DFT results

Formula; Symmetry; Theory; Result
SrHgPb; P63mc; DFT (r2SCAN); "absorption cross section per unit volume of a small sphere in water from 400 to 700 nm 14 μm²/μm³; absorption cross section per unit volume of a small sphere in water from 700 to 1350 nm 2.6 μm²/μm³"
La2Pd3Zn4Ga; No. 115; DFT (r2SCAN); "ε′(633 nm) -9.2; imaginary part of the dielectric constant at a wavelength of 633 nm 15"